First-principles data

Cr4Mn6AlIn (space group P4/mmm), 1 + 1 superlattice | SOGGA | formation energy -0.04 eV per atom
MoWBC2 (space group Pmm2), 2 + 2 superlattice | optPBE-vdW | volume 9.5 Å³ per atom
MoWCoNi (space group P4/mmm), 2 + 2 superlattice | PBEsol | bulk modulus 277 GPa
CoNiCuSn (space group Amm2), m/n superlattice, m = 1, n = 1 | PBEsol | density of states within about 0.4 eV of the Fermi level 0.909 states/eV per atom | spin polarisation near the Fermi level -5.84 % | largest spin moment on one atom 0.358 μB
Mg4ZnSiAl4 (space group Pmmm), m/n superlattice, m = 1, n = 1 | r2SCAN | formation energy 0.06 eV per atom
BaSrO8 (space group P2/m), 1 + 1 superlattice | PBEsol | formation energy -1.04 eV per atom
Rb2Sn2AsBi (space group P3m1) | HSE06 | formation energy -0.33 eV per atom
Ta4WRu3 (space group P4/mmm) | LDA | density of states within about 0.4 eV of the Fermi level 0.898 states/eV per atom
Cs2CAs2 (space group C2/m) | HSE06 (remark: doubtful) | mean electron effective mass 1.16 electron masses
CaMnO2 (space group Pmmn), 4 + 4 superlattice | PBEsol (remark: not the ground state) | largest spin moment on one atom 4.365 μB
Co2ZnSi (space group P4/mmm) | PBEsol | density of states within about 0.4 eV of the Fermi level 0.516 states/eV per atom
Pb2Si5Ge5 (space group P-1), m/n superlattice, m = 2, n = 2 | r2SCAN | calculated band gap 0.00 eV
Fe2CoPdNi4 (space group P4/mmm), m/n superlattice, m = 1, n = 1 | AM05 | density of states within about 0.4 eV of the Fermi level 0.858 states/eV per atom | spin polarisation near the Fermi level -56.12 % | largest spin moment on one atom 2.787 μB
Ta3Ti3WIr5 (space group Cmmm), m/n superlattice, m = 2, n = 2 | r2SCAN | formation energy -0.65 eV per atom
tin antimonide (space group Pmma), m/n superlattice, m = 1, n = 1 | r2SCAN | density 7.025 g/cm³ | mean distance to the nearest neighbour 3.082 Å | mean distance from Sn to its 6 nearest neighbours 3.129 Å | mean distance from Sb to its 6 nearest neighbours 3.123 Å [measured: SnSb (phase not stated): density = 6.94 g/cm³]
Ti2HfTaC2N2 (space group C2/m), m/n superlattice, m = 2, n = 2 | r2SCAN | mean distance from Hf to its 6 nearest neighbours 2.241 Å | mean distance from Ta to its 6 nearest neighbours 2.209 Å
AgCuCdSnSe2S2 (space group P-4), m/n superlattice, m = 2, n = 2 | r2SCAN | volume 24.5 Å³ per atom
Ba2Co3Rh3Pb4 (space group P6/mmm), 1 + 1 superlattice | LDA (VWN) (remark: doubtful) | net magnetic moment 0.07 μB per atom
ZrGeO4 (space group I41/amd) | PBEsol | static dielectric constant 14.7
Hf2FeIr (space group Fm-3m) | PBEsol | volume 16.1 Å³ per atom
alpha-tin monosulfide (space group Pnma) | HSE06 | calculated band gap 1.18 eV [measured: band gap = 1.1 eV]
TaZrInGa (space group P4mm) | PBEsol | elastic Debye temperature 288.1 K
orthorhombic SrCuO2 | r2SCAN | formation energy -1.92 eV per atom
Mn2NiPdAl4 (space group Pmmm), 1 + 1 superlattice | LAK | density of states within about 0.4 eV of the Fermi level 0.422 states/eV per atom | spin polarisation near the Fermi level -15.00 % | largest spin moment on one atom 3.510 μB
In2Ga2P2AsSb (space group P-4), 2 + 2 superlattice | SevenNet-0 (machine-learned potential) | elastic Debye temperature 223.5 K
CuNiZn2Ge (space group P2/m), m/n superlattice, m = 1, n = 1 | SOGGA11 | density of states within about 0.4 eV of the Fermi level 0.290 states/eV per atom
Cs3Cu2I (space group P4/mmm) | LAK (remark: doubtful: the gap is so narrow that the bands may be crossed or inverted) | calculated band gap 0.10 eV
HfZrB4 (space group P6/mmm), m/n superlattice, m = 1, n = 1 | optB88-vdW | volume 10.1 Å³ per atom
MnPtNi6 (space group P4/mmm), m/n superlattice, m = 1, n = 1 | HSE06 | net magnetic moment 1.18 μB per atom
ZrTiS4 (space group P2/m) | r²SCAN+D3(BJ) | mean distance from S to its 3 nearest neighbours 2.492 Å
MoWN4 (space group P-6m2), m/n superlattice, m = 2, n = 2 | RPA@r²SCAN | formation energy -0.21 eV per atom
MnP-type nickel monosilicide | LAK | density of states within about 0.4 eV of the Fermi level 0.265 states/eV per atom